[r2SCAN] 3C polytype of SiC (F-43m) in which zinc substitutes for 1.56% of the silicon atoms (7.6×10²⁰ dopants per cm³), without spin-orbit coupling, periodic arrangement of neutral dopant atoms, undoped bulk r2SCAN cell dimensions (remark: not checked against measurements): unfolded valence-band dispersion velocity relative to the undoped valence band, at the energy where one hole per dopant would be accommodated = 0.83, unfolded valence-band spectral weight retained at the filling level for one hole per dopant atom = 63 %, Zn character of the VB at the one-hole-per-dopant Fermi level = 4.8 %, share of the band on the replaced atom before doping, valence band, at the level that one hole per dopant would reach = 0.4 %
[LAK on r2SCAN geometries] InAlP2 (P-4m2) doped with beryllium to 6.8×10²⁰ cm⁻³ (6.25% of the aluminum sites), ordered alloy, neutral dopants in a periodic supercell, undoped r2SCAN lattice parameters, without SOC (remark: not checked against measurements): Fermi velocity relative to that of the undoped band, corrected for supercell zone folding = 0.98, Fermi-surface spectral weight of the unfolded band = 96 %, Be character of the band at the Fermi surface = 0.7 %, contribution of the replaced host atom to the band at the Fermi surface before doping = 0.4 %
[r2SCAN] BP (F-43m) with Te on 1.56% of the P sites (6.7×10²⁰ cm⁻³), periodic array of neutral dopants, at the undoped r2SCAN lattice, no spin-orbit coupling (remark: not checked against measurements): Fermi velocity relative to that of the undoped band, corrected for supercell zone folding = 1, Fermi-surface spectral weight of the unfolded band = 98 %, Te character of the band at the Fermi surface = 3.3 %, contribution of the replaced host atom to the band at the Fermi surface before doping = 1.0 %
[TASK on r2SCAN geometries] anatase TiO2 (I41/amd) with Sb at 6.25% of the Ti positions and a dopant density of 1.8 × 10²¹ /cm³, without spin-orbit coupling, periodic arrangement of neutral dopant atoms, undoped bulk r2SCAN cell dimensions (remark: not checked against measurements): Fermi velocity relative to that of the undoped band, corrected for supercell zone folding = 0.97, Fermi-surface spectral weight of the unfolded band = 91 %, Sb character of the band at the Fermi surface = 0.2 %, contribution of the replaced host atom to the band at the Fermi surface before doping = 6.0 %
[HSE06 on r2SCAN geometries] P-doped GaAs (F-43m, 6.25% of As sites substituted, 1.4×10²¹ cm⁻³), without spin-orbit coupling, periodic arrangement of neutral dopant atoms, undoped bulk r2SCAN cell dimensions (remark: not checked against measurements): conduction band velocity normalized to the undoped band's at the level one electron per dopant would reach (corrected for the dopant array's band folding) = 0.99, conduction-band unfolding weight at the nominal Fermi energy for one electron per impurity = 99 %, site-projected CB weight on P (at the filling level for 1 electron/dopant) = 2.9 %, host CB weight on the substitution site before doping (at EF for one electron per dopant) = 2.4 %
[r2SCAN] InGaZnO4:V (R3m, 11.1% substitution on the Zn site, [V] = 1.4×10²¹ cm⁻³), Ga and Zn on separate crystal planes, periodically arranged neutral dopants, cell fixed to the undoped r2SCAN one, spin-orbit interaction omitted (remark: not checked against measurements): Fermi velocity relative to that of the undoped band, corrected for supercell zone folding = 0.98, Fermi-surface spectral weight of the unfolded band = 97 %, V character of the band at the Fermi surface = 1.6 %, contribution of the replaced host atom to the band at the Fermi surface before doping = 0.8 %
[r2SCAN on r2SCAN+rVV10 geometries] tellurium-doped 2H-WSe2 (P63/mmc) at a doping level of 3.2×10²⁰ atoms/cm³ (1% Se-site substitution), bulk layered structure, periodically repeated neutral impurities, r2SCAN+rVV10 lattice of the pure host, spin-orbit coupling not included (remark: not checked against measurements): conduction band velocity normalized to the undoped band's at the level one electron per dopant would reach (corrected for the dopant array's band folding) = 1.01, conduction-band unfolding weight at the nominal Fermi energy for one electron per impurity = 99 %, site-projected CB weight on Te (at the filling level for 1 electron/dopant) = 0.6 %, host CB weight on the substitution site before doping (at EF for one electron per dopant) = 0.3 %
[r2SCAN] crystalline germanium (Fd-3m) with 3.4×10²⁰ cm⁻³ of vanadium impurities occupying 0.781% of the lattice sites, neutral dopants in a periodic supercell, undoped r2SCAN lattice parameters, without SOC, CBM taken at L (remark: not checked against measurements): Fermi velocity relative to that of the undoped band, corrected for supercell zone folding = 0.87, Fermi-surface spectral weight of the unfolded band = 91 %, V character of the band at the Fermi surface = 6.3 %, contribution of the replaced host atom to the band at the Fermi surface before doping = 0.8 %